r²SCAN predicts that NaBaRhH6 (No. 216) has a high-frequency relative permittivity of 3.55, a min ω_opt(Γ) of 106 cm⁻¹ and a highest phonon frequency at Γ with the non-analytical term correction of 1900 cm⁻¹.
r²SCAN gives LiBiSe2 (R-3m) a high-frequency relative permittivity of 10.59, a min ω_opt(Γ) of 47 cm⁻¹, a highest phonon frequency at Γ with the non-analytical term correction of 293 cm⁻¹ and an average frequency of the IR-active modes of 50 cm⁻¹.
HSE gives K3Na(SO4)2 (P-3m1) a high-frequency relative permittivity of 2.19, a min ω_opt(Γ) of 43 cm⁻¹ and a highest phonon frequency at Γ with the non-analytical term correction of 1267 cm⁻¹.
r²SCAN gives AgC4N3 (No. 11) a high-frequency relative permittivity of 3.36.